Calculated properties

GGA-PBEsol predicts that a N atom occupying a C lattice site (N<sub>C</sub>) (site 2 of 6) in rhombohedral ZrHf<sub>2</sub>Al<sub>4</sub>C<sub>6</sub> [#160] (substituted fraction x = 1/24) has a density of states within about 0.4 eV of the Fermi level of 0.116 states/eV per atom.

r²SCAN gives triclinic ThKRb<sub>3</sub>Se<sub>4</sub> [#1] an energy of mixing from K4ThSe4 and Rb4ThSe4 in the C2/m structure of 2.038 meV/atom.

PET-MAD-S 1.6+D3(BJ) (machine-learned potential) predicts that monoclinic ordered GaSe<sub>0.75</sub>S<sub>0.25</sub> [#8] has an energy of formation of -0.72 eV per atom.

r²SCAN gives rhombohedral In<sub>2</sub>SrP<sub>2</sub> [#166] a mean electron mass of 0.10 electron masses.

HSE gives a (110) film of Pd4AuCu (about 12 Å thick) a theoretical band gap of 0.00 eV.

PET-OMat-S (machine-learned potential) gives Ti2HfIr2CoAlGa [I212121] (remark: doubtful: it relaxed to a cell whose proportions differ from the given one's by over 8%) a shear modulus (Hill average) of 42.42 GPa, a Young's modulus (Hill average) of 117.1 GPa, a highest zone-centre vibration of the computed cell of 378.0 cm⁻¹, an energy of mixing from Ti2HfIr2CoAl2 and Ti2HfIr2CoGa2 in the P-4m2 structure of 0.527 meV/atom, a Poisson's ratio (Hill average) of 0.381 and a longitudinal speed of sound in a polycrystal of 4.452 km/s.

GGA-PBEsol gives the (001) surface of Pb4SSe2Te [C2/m] (14.2 Å film) an electron affinity of 4.30 eV.

GGA-PBEsol gives the (110) surface plane of cubic AlPtCoMn [#216] (thickness t = 8.4 Å) a density of states within about 0.2 eV of the Fermi level of 0.615 states/eV per atom and a largest spin moment on one atom of 3.636 μB.